First-principles data

Within DFT-r2SCAN, Hf<sub>3</sub>IrGa<sub>3</sub> (Cmcm) is found to have a width of the hyperbolic region of 0.00 eV and an average interband contribution to Im(ε) in the 800–2500 nm range of 37.
Within DFT-r2SCAN, La<sub>2</sub>PdAuZn<sub>4</sub> (Amm2) is found to have a width of the hyperbolic region of 0.00 eV and an average interband contribution to Im(ε) in the 800–2500 nm range of 38.
Within DFT-r2SCAN, ScHf<sub>2</sub>Zr<sub>5</sub> (I4/mmm) is found to have a width of the hyperbolic region of 0.00 eV and an average interband contribution to Im(ε) in the 800–2500 nm range of 35.
SmPtGa (Pnma) was studied in DFT-r2SCAN, where its width of the hyperbolic region equals 0.00 eV and its average interband contribution to Im(ε) in the 800–2500 nm range equals 44.
Ba<sub>2</sub>PdPtBi<sub>4</sub> (Amm2) was studied in r2SCAN+rVV10, where its width of the hyperbolic region equals 0.00 eV and its average interband contribution to Im(ε) in the 800–2500 nm range equals 27.
Within DFT-r2SCAN, Y2SnC (R-3m) is found to have a width of the hyperbolic region of 0.47 eV and an average interband contribution to Im(ε) in the 800–2500 nm range of 11.
Within DFT-r2SCAN, Yb<sub>3</sub>Zn<sub>11</sub> (Immm) is found to have a width of the hyperbolic region of 0.00 eV and an average interband contribution to Im(ε) in the 800–2500 nm range of 57.
CaNi5 (Imma) was studied in DFT-r2SCAN, where its width of the hyperbolic region equals 0.00 eV and its average interband contribution to Im(ε) in the 800–2500 nm range equals 36.
Ba3ScNb2O9 (P-3m1) was studied in DFT-r2SCAN, where its width of the hyperbolic region equals 0.00 eV and its average interband contribution to Im(ε) in the 800–2500 nm range equals 0.28.
Y<sub>2</sub>PdAu<sub>3</sub> (Pmm2) was studied in DFT-r2SCAN, where its width of the hyperbolic region equals 0.00 eV and its average interband contribution to Im(ε) in the 800–2500 nm range equals 23.
Within DFT-r2SCAN, Rh3B (Imm2) is found to have a width of the hyperbolic region of 0.00 eV and an average interband contribution to Im(ε) in the 800–2500 nm range of 71.
Within DFT-r2SCAN, La<sub>2</sub>AgZn<sub>3</sub>Al<sub>4</sub> (P-4m2) is found to have a width of the hyperbolic region of 0.00 eV and an average interband contribution to Im(ε) in the 800–2500 nm range of 28.